DFT results

CaGa2H2 (space group P-3m1, #164) was studied in DFT (r2SCAN), where its E_form equals -0.4 eV per atom.
YCdIn2 (space group P4/mmm, #123) was studied in DFT (r2SCAN), where its E_form equals -0.5 eV per atom.
cubic perovskite caesium tin chloride was studied in r²SCAN+rVV10, where its E_form equals -1.7 eV per atom.
Within DFT (r2SCAN), IrAlSi (space group F-43m, #216) is found to have an E_form of -0.7 eV per atom.
Within DFT (r2SCAN), AgAsF6 (space group R-3) (no spin) is found to have an E_form of -2.1 eV per atom.
Within r²SCAN+rVV10, HgIF (space group R3m) is found to have an E_form of -0.9 eV per atom.
Within DFT (r2SCAN), KTaOCl3 (space group P2/m) is found to have an E_form of -2.2 eV per atom.
mercuric tungstate (HgWO4) (space group I41/a, #88) was studied in r²SCAN+rVV10, where its E_form equals -1.7 eV per atom. As measured, HgWO4 (C2/c) has a formation enthalpy of -937 kJ/mol (298 K).
Ba2AlSbO6 (space group Fm-3m) was studied in DFT (r2SCAN), where its E_form equals -2.7 eV per atom.
Within DFT (r2SCAN), Tm2CuNiO6 (space group R3, #146) is found to have an E_form of -2.4 eV per atom.
NaSrPt (space group Pnma, #62) was studied in DFT-PBEsol, where its E_form equals -0.4 eV per atom.
rhenium(VI) oxide (ReO3) (space group Pm-3m, #221) was studied in DFT (r2SCAN), where its E_form equals -1.8 eV per atom. In the lab, ReO3 (cubic, Pm-3m) shows a formation enthalpy of -610.9 kJ/mol (298 K).
Within hybrid DFT (HSE06), TlCuO (space group Cmcm, #63) is found to have an E_form of -0.4 eV per atom.
Within hybrid DFT (HSE06), MgBe(CN2)2 (space group C222, #21) is found to have an E_form of -0.5 eV per atom.
ThPd5 (space group C2/m, #12) was studied in DFT (r2SCAN), where its E_form equals -0.7 eV per atom.
Within hybrid DFT (HSE06), Ac2MgO4 (space group I4/mmm, #139) is found to have an E_form of -3.2 eV per atom.
Within DFT (r2SCAN), Li12CaHg (space group Fm-3c) is found to have an E_form of -0.1 eV per atom.
cobaltic fluoride (CoF3) (space group R-3c, #167) was studied in DFT (r2SCAN), where its E_form equals -2.2 eV per atom. In the lab, it shows a formation enthalpy of -790 kJ/mol, or -2.05 eV/atom (298 K).
Within DFT (r2SCAN), SnCl2·H2O (space group Pnma, #62) is found to have an E_form of -1.1 eV per atom.
ZnSb2 (space group P212121, #19) was studied in r²SCAN+rVV10, where its E_form equals 0.0 eV per atom.
Hg2Cd (space group I4/mmm, #139) was studied in DFT (r2SCAN), where its E_form equals 0.0 eV per atom.
Within r²SCAN+rVV10, SbSeCl (space group Pnma, #62) is found to have an E_form of -0.7 eV per atom.
KBiTi2O6 (space group P3, #143) was studied in hybrid DFT (HSE06), where its E_form equals -2.4 eV per atom.
Pb2SnF6 (space group P2/c, #13) was studied in r²SCAN+rVV10, where its E_form equals -2.6 eV per atom.
HfTiTcB2 (space group Pmc21, #26) was studied in DFT (r2SCAN), where its E_form equals -0.9 eV per atom.
YVGe3 (space group P63/mmc, #194) was studied in DFT-PBE, where its E_form equals -0.5 eV per atom.
Within r²SCAN+rVV10, HgAs2O6 (space group P63/mcm) is found to have an E_form of -1.2 eV per atom.
LaSbO2Cl2 (space group Cm, #8) was studied in DFT (r2SCAN), where its E_form equals -2.4 eV per atom.
Ca4P2Se (space group I-42d, #122) was studied in DFT (r2SCAN), where its E_form equals -1.6 eV per atom.
ThRhSi2 (space group Cmcm, #63) was studied in DFT-PBEsol, where its E_form equals -1.0 eV per atom.
Bi2Br3Cl3 (space group R32, #155) was studied in r²SCAN+rVV10, where its E_form equals -1.0 eV per atom.
CuHgSe2 (space group P-4m2, #115) was studied in DFT (r2SCAN), where its E_form equals -0.2 eV per atom.